[DFT-r2SCAN] Ta2YN4 (space group Cmcm): imaginary part of the interband dielectric function at 0.5 eV = 1.3, imaginary part of the interband dielectric function at 0.75 eV = 0.82, imaginary part of the interband dielectric function at 1 eV = 1.9, imaginary part of the interband dielectric function at 1.25 eV = 5.8, imaginary part of the interband dielectric function at 1.5 eV = 7.2, imaginary part of the interband dielectric function at 2 eV = 5.9
[DFT-r2SCAN] CeMgRuRh (space group Pmmm): imaginary part of the interband dielectric function at 3 eV = 23, imaginary part of the interband dielectric function at 5 eV = 11
[DFT-r2SCAN] AlGaCuNb (space group Pmmm): imaginary part of the interband dielectric function at 0.5 eV = 16, imaginary part of the interband dielectric function at 0.75 eV = 14, imaginary part of the interband dielectric function at 1 eV = 10, imaginary part of the interband dielectric function at 1.25 eV = 12, imaginary part of the interband dielectric function at 1.5 eV = 13, imaginary part of the interband dielectric function at 2 eV = 16
[DFT-r2SCAN] CaLaPtAg (space group Amm2): imaginary part of the interband dielectric function at 3 eV = 10, imaginary part of the interband dielectric function at 5 eV = 5.4